First-principles data

When rhombohedral RbBr3 (rubidium bromide) (R-3m) is calculated with HSE06 hybrid DFT, the calculated smallest direct gap is 3.34 eV. We ran HSE06 hybrid DFT on LiAcSbH (P3m1) and found that its calculated smallest direct gap is 1.91 eV and its calculated density is 7.08 g/cm3.